DFT results

With LDA, we obtain for S substituting for Te (site 3 of 3) in Zr5Te6 in P-3m1 (1 in 18) a density of states N(E) averaged over approximately EF ± 0.4 eV of 0.619 states/eV per atom.
With r2SCAN, we obtain for an arsenic-for-sulfur substitution (next to 2 Cd and 2 Zn) in trigonal CdZn2S3 in #157 (substitution level 1/18) a M_tot per cell of 1 μ_B and a highest spin magnetic moment among all atomic sites of 0.280 μ_B.
With HSE06, we obtain for a selenium-for-oxygen substitution (6-fold site) in orthorhombic CsNaTiO3 in #63 (substitution level 1/24) a calculated largest gap near EF of 4.257 eV and a calculated E_gap (HOMO-LUMO) of 4.257 eV.
With HISS, we obtain for the (110) surface of NpO2 in Fm-3m (7.5 Å film) a highest spin magnetic moment among all atomic sites of 2.616 μ_B.
With r2SCAN, we obtain for a lead-for-gallium substitution (site 2 of 3) in monoclinic In2Ga3AlP6 in #6 (substitution level 1/6) an a-axis length of 6.981 Å, a b-axis length of 3.999 Å, a unit cell dimension c of 9.820 Å, a mean dopant-site bond length (CN = 4) of 2.674 Å and an atomic volume change ΔΩ/Ω0 of 3.660 %.
With PBEsol, we obtain for a film with its surfaces parallel to the (100) planes of TiPdNiAu (about 8 Å thick, with silver in place of the outermost gold) a density of states N(E) averaged over approximately EF ± 0.2 eV of 0.832 states/eV per atom, a spin polarisation near the Fermi level of 3.63 % and a highest spin magnetic moment among all atomic sites of 0.268 μ_B.
Calculations on orthorhombic PtSnSe in #29 with PBEsol yield a calculated Eg (direct) of 0.454 eV.
With PBEsol, we obtain for Na2AgI3 in C2/m an a-axis length of 7.661 Å, a b-axis length of 13.25 Å, a unit cell dimension c of 4.406 Å, a crystal density of 4.850 g/cc, a mean NN distance of 3.070 Å and a mean I–neighbor distance (6 nearest neighbors) of 3.127 Å.
Calculations on a (11-20) slab of trigonal ordered GaP0.5Sb0.5 in #156 (thickness t = 6.1 Å) with r2SCAN yield a surface energy of 0.53 J m⁻².
Calculations on a lithium-for-nickel substitution in tetragonal Pd5Ni2 in #139 (substitution level 1/10) with PET-OMat-S (machine-learned potential) yield a ΔE_sub of -0.49 eV.
With PBEsol, we obtain for a (010) slab of orthorhombic CdZn4Se4Te in #44 (thickness t = 6.2 Å) a calculated band gap of 1.11 eV.
Calculations on a (010) slab of orthorhombic PbCd3Se2Te2 in #38 (thickness t = 15.1 Å) with SCAN yield an electron affinity χ of 3.76 eV.
Calculations on a (11-20) slab of trigonal Sc3HfSn2C2 in #156 (thickness t = 8.3 Å) with r2SCAN+SOC yield a calculated band gap of 0.00 eV.
Calculations on monoclinic Sb4Te3 in #8 with PBEsol yield an a-axis length of 14.88 Å, a b-axis length of 8.625 Å and a unit cell dimension c of 14.38 Å.
With HSE06, we obtain for monoclinic TaNiRh in #5 (remark: doubtful) a density of states N(E) averaged over approximately EF ± 0.4 eV of 0.283 states/eV per atom.
Calculations on a sheet of Sn3ZnO4 in Amm2 (2 layers) with rVV10 yield a cleavage energy of 0.43 J m⁻².
Calculations on a film with its surfaces parallel to the (001) planes of YAgS2 (~12 Å thick, indexed on the ordered crystal's axes, outermost S replaced by O) with PBEsol yield a VBM depth below vacuum of 3.61 eV.
Calculations on Cd3SnS2Se2 in Pmm2 with r2SCAN yield a density of states N(E) averaged over approximately EF ± 0.4 eV of 0.110 states/eV per atom.
With PBEsol, we obtain for a fluorine-for-chlorine substitution in triclinic RbBr2Cl in #2 (substitution level 1/6) a ΔE_sub of -1.27 eV.
Calculations on a (110) slab of tetragonal IrCuO4 in #109 (thickness t = 8.8 Å) with LDA yield a density of states N(E) averaged over approximately EF ± 0.2 eV of 0.628 states/eV per atom.
With vdW-DF-cx, we obtain for a neutral S vacancy (site 1 of 5) in Cd8S7Se in Pmm2 (32-atom cell, from the pure elements) (remark: doubtful: it includes the strain energy of another functional's geometry) a formation energy of 3.02 eV.
With PBEsol, we obtain for a neutral vacancy on the zinc sublattice (site 3 of 4) in trigonal Mg3Zn8Sn in #156 (36-atom supercell) a density of states N(E) averaged over approximately EF ± 0.4 eV of 0.321 states/eV per atom.
Calculations on a film with its surfaces parallel to the (11-20) planes of SrPtAs (~11 Å thick, indexed on the ordered crystal's axes, outermost Sr replaced by Na) with HSE06 yield a calculated band gap of 0.00 eV.
With MACE-MPA-0 (machine-learned potential), we obtain for a (110) slab of cubic Y2IrNi in #225 (thickness t = 11.9 Å) a surface energy of 1.09 J m⁻².
With HISS, we obtain for the (100) surface of Rb2AgVSe4 in Fddd (7.4 Å film) (remark: doubtful) an electron affinity χ of 4.16 eV.
Calculations on a lead-for-germanium substitution in hexagonal Fe3Ge (25% Pb-doped) with LDA yield a density of states N(E) averaged over approximately EF ± 0.4 eV of 0.763 states/eV per atom, a spin polarisation near the Fermi level of -30.14 %, a M_tot per cell of 26.4 μ_B and a highest spin magnetic moment among all atomic sites of 2.295 μ_B.
With r2SCAN, we obtain for orthorhombic HfPdSi2 in #26 a formation energy of -0.44 eV/atom.
With r2SCAN, we obtain for Pt2Ni12Si7 in P-6 a density of states N(E) averaged over approximately EF ± 0.4 eV of 0.414 states/eV per atom.
Calculations on monoclinic Co4Pd3Pt in #8 with EAM (force field) yield a shear modulus (VRH average) of 49.67 GPa, a Young's modulus (Voigt–Reuss–Hill average) of 137.6 GPa, a largest normal-mode wavenumber at the simulation cell's Brillouin-zone center of 302.2 cm⁻¹, a νH of 0.385, a longitudinal acoustic velocity (polycrystalline average) of 4.698 km s⁻¹ and a vt (polycrystal) of 2.030 km s⁻¹.
With optB88-vdW, we obtain for tetragonal BaIn4Ge2 in #136 a density of states N(E) averaged over approximately EF ± 0.4 eV of 0.459 states/eV per atom.
With HISS+SOC, we obtain for a (100) slab of orthorhombic La2Pd2Cu in #71 (thickness t = 4.5 Å) (remark: doubtful) a density of states N(E) averaged over approximately EF ± 0.2 eV of 0.648 states/eV per atom.
Calculations on a neutral Nb-on-Ta antisite (site 1 of 2) in HfTa2Nb5N8 in P1 (32-atom cell, from the pure elements) with PBEsol yield a formation energy of -0.19 eV.